First-principles data

## melt-quenched amorphous InGaZnO₄ (quench rate 3 K/ps), Ga atom (with a share of the trapped electrons; neighbours O at 1.86, 1.98 and 2.09 Å; nearest metal Zn at 2.53 Å; 1.61 Å from the defect) at an O vacancy (charge 0; the missing O was bonded to 2 Ga and 1 Zn; nearest metals Zn at 1.4 Å, Ga at 1.6 Å, Ga at 2.6 Å, Ga at 3.2 Å and Zn at 3.5 Å)
HSE06 on r2SCAN geometries results
remark: such values missed their lab check; a learned potential made the glass
nuclear quadrupole coupling constant C_Q of ⁷¹Ga: -30.7 MHz
electric field gradient asymmetry parameter: 0.81

## amorphous indium gallium zinc oxide with an atomic ratio of In:Ga:Zn = 2:3:1, Ga atom (bonded to 4 O; 2.50 Å from the defect) at interstitial H (charge -1; as a hydroxyl; nearest metals Ga at 2.5 Å, In at 2.5 Å, Ga at 2.6 Å, Ga at 3.0 Å and Ga at 3.0 Å)
HSE06 on r2SCAN geometries results
remark: such values missed their lab check; a learned potential made the glass; it may ionize in a larger cell; metals trap two of the electrons, and in HSE06 such forms are almost never as stable as charge +1
nuclear quadrupole coupling constant C_Q of ⁷¹Ga: 22.7 MHz